Computed values

When a threefold-coordinated Si atom with one dangling bond and three N neighbours, near the interface between Si3N4 and the polar faces of Al0.25Ga0.75N (5.1 Å into the amorphous Si3N4 from interface 2, the N face, (000-1), of Al0.25Ga0.75N against Si3N4, total charge +1, reaction: Si-H + H on an anion → bare Si + H2) is calculated with HISS (remark: one path at one site in one model; the H2 is bound to the site; the reactants have a lower arrangement; not checked against measurements), the initial state (IS) energy with the zero set at the noninteracting neutral dangling bond, gas-phase H2 and Al0.25Ga0.75N valence-band-edge hole is -3.92 eV.
When an N dangling bond with three Ga back bonds close to the interface of Al2O3 on (0001) Al0.25Ga0.75N (1.0 Å into the Al0.25Ga0.75N from interface 2, the N face, (000-1), of Al0.25Ga0.75N against Al2O3, total charge +1, reaction: among the atoms of N-H + H on an anion, a step that breaks N-H and O-H and forms N-H and O-H) is calculated with hybrid DFT (HSE06) (remark: one path at one site in one model; not checked against measurements), the initial state (IS) energy with the zero set at the noninteracting neutral dangling bond, gas-phase H2 and Al0.25Ga0.75N valence-band-edge hole is -4.17 eV and the energy of the final state with respect to the bare neutral dangling bond, a free H2 molecule and a hole at the Al0.25Ga0.75N valence band maximum is -4.17 eV.
We ran DFT (r2SCAN) on a •N≡Ga3 center near the SiO2 interface with polar Al0.25Ga0.75N surfaces (0.9 Å into the Al0.25Ga0.75N from interface 2, the N face, (000-1), of Al0.25Ga0.75N against SiO2, total charge +1, reaction: N-H + H on an anion → bare N + H2) (remark: one path at one site in one model; not checked against measurements) and found that its initial state (IS) energy with the zero set at the noninteracting neutral dangling bond, gas-phase H2 and Al0.25Ga0.75N valence-band-edge hole is -5.07 eV.